| compound | space group | case | method | remark | result |
|---|---|---|---|---|---|
| the reaction Al(CH3)2ClI* → Al(CH3)2Cl* + I* on Al-terminated D023-ZrAl3(110) | - | - | rev-vdW-DF2 | the saddle is mainly another motion than the bond's breaking | Al-I distance in the transition state (breaking bond) 3.54 Å; magnitude of the transition state's imaginary frequency (rigid slab) 31 cm-1; net Bader charge on the adsorbate in the transition state -0.91 e; zero-point correction to the forward barrier -0.01 eV |
| reaction Rh(EtCp)(chd)* → Rh(cyclo[CH2CHCHCHCHCH])(EtCp)* + H* on Rh(211) precovered with 7.3 CO per nm² | - | 1.78 nm² cell, chd: 1,3-cyclohexadiene | harmonic transition-state theory on RPBE//rev-vdW-DF2 | the barrier may be far too high, as the path may not begin at the reactant's lowest pose; the barrier may be too low, as DFT didn't follow the whole path; may be too fast, as any rise to the separated fragments isn't counted; the reactant is unbound in this method, so this means little | log10 of the forward rate constant in s⁻¹ (200 °C) -8.3; log10 of the forward rate constant in s⁻¹ (300 °C) -4.6; log10 of the forward rate constant in s⁻¹ (400 °C) -1.9 |
| TiN(111) covered by 2/3 ML O + 1/3 ML OH, both on the N sites that continue the bulk lattice | - | surface O atom (bonded to 3 Ti, and to Hf of the adsorbate; 0.2 Å above the adsorbate-free surface's top heavy atom) beside reacted Hf(NEtMe)4 (turned into C12H35HfN4 (with H3 from the slab, on O)), areal coverage of 0.62 per square nanometer | r2SCAN+rVV10 | an idealized termination; other products may be lower | shortest bond length O-Ti 2.19 Å; longest bond length O-Ti 2.22 Å; bond length O-Hf (to the adsorbate) 2.05 Å |
| second transition state in the aqueous oxidation of the Si-H bond of SiH(SiH3)F-H (a cluster model of silicon) by H2O2 | - | 3 further explicit waters, etchant at 1 mol/L, multistep oxidation; at this point: H-O forms, Si-H breaks, O-O breaks and H transfer | ωB97M-V/SMD//B3LYP-D4 | - | Si-H Wiberg bond order (bond to the leaving group) 0.56; intrinsic atomic orbital charge on the central Si 1.04 e; intrinsic atomic orbital charge on the leaving H -0.17 e |
| 3C-gallium(III) phosphide | - | Si-vacancy pair (SiGa–VGa), charge -2, Cs symmetry, local vibrational mode: the 3rd highest of 4 | HSE06 at r2SCAN's lattice | - | harmonic wavenumber (64-site cell, one k-point) 440 cm-1 |
| clean (101̄0) surface of β-Si₃N₄ | - | surface Si atom (bonded to 3 N, and to Ru of the adsorbate; 0.5 Å above the adsorbate-free surface's top heavy atom) beside intact adsorbed RuCp2, areal coverage of 0.76 per square nanometer | r2SCAN on r2SCAN+rVV10 geometries | - | Bader charge of Si (ground state) 2.59 e; Bader charge of Si (with the core hole, counting its charge) 2.31 e |
| Ir growth on Ir(211) by thermal ALD with alternating (EtCp)Ir(cod) and NH₃ pulses | - | doses: 10 Pa for 2 s then 100 Pa for 10 s, with 5 s purges, cod: 1,5-cyclooctadiene | a mean-field microkinetic model on RPBE//rev-vdW-DF2 (worse than guessing on published processes) | this model missed its lab check; every site acts as a step edge in the model; the precursor already loosens a ligand as it lands; the model has no sink for the precursor's carbon, so any that stays limits growth; no growth of Ir; that may be false, as this functional puts deposition too far uphill | net Ir growth per cycle (300 °C) 0.014 atoms/nm² |
| hydroxylated α-Al₂O₃(0001) (15.3 bridging OH/nm²) | - | band of the O-H stretch of hydrogen-bonded OH bonded to two Al (2 modes per cell) at the reacting site before the step O-H* + (O)2MoF4* → (O)3MoF3* + HF (earlier: MoF6 binds at O-H and loses F as HF, then the grafted group loses F as HF to another O-H), slab model with a cell area of 1.4 nm² | PBEsol | such values missed their lab check in r2SCAN+rVV10 | harmonic wavenumber (intensity-weighted mean) 3444 cm-1 |
| NiSi2 | Fm-3m | H trapped at a vacancy of Ni, H next to 2 Si | r2SCAN | - | Bader charge of H -0.68 e; Bader volume of H 5.6 Å³ |
| h-BN | P63/mmc | O on N's site next to O on N's site, at the measured lattice, charge -1, C1 symmetry, atom: the defect's O with the shorter distance to its nearest B, with 2 B as neighbours | PBEsol | - | single-atom (Einstein) wavenumber (stiffest axis, with all other atoms held) 950 cm-1 |
| a-HfO₂/ML-WS₂ | - | O vacancy (charge +2; 5.2 Å into the amorphous HfO2 from the interface; nearest its centre are O at 1.9 Å, O at 2.0 Å and O at 2.3 Å) in a stack | PBEsol on HSE06+D3(BJ) geometries | atoms' shifts narrowly missed their lab check; one small model of the interface; includes a wider rearrangement of the stack | initial-state Hf 4f binding-energy shift caused by the defect (one atom 2.5 Å from the defect's centre, the higher in value of 2 sorts there) 0.63 eV; initial-state O 1s binding-energy shift caused by the defect (one atom 2.6 Å from the defect's centre, the lower in value of 2 sorts there) 0.22 eV; initial-state O 1s binding-energy shift caused by the defect (one atom 2.6 Å from the defect's centre, the higher in value of 2 sorts there) 0.37 eV; initial-state Hf 4f binding-energy shift caused by the defect (one atom 2.6 Å from the defect's centre) 0.27 eV; initial-state O 1s binding-energy shift caused by the defect (one atom 2.7 Å from the defect's centre) 0.05 eV; initial-state O 1s binding-energy shift caused by the defect (one atom 3.3 Å from the defect's centre) -0.10 eV |
| bimolecular surface step Ni(tmeda)Cl₂* + Al* → Ni(tmeda)Cl* + AlCl* on Ni(111) | - | tmeda: tetramethylethylenediamine | RPBE//rev-vdW-DF2 | no saddle was found on the path; further bonds break past the saddle | energy of the proposed path's top above the separately adsorbed reactants 0.10 eV |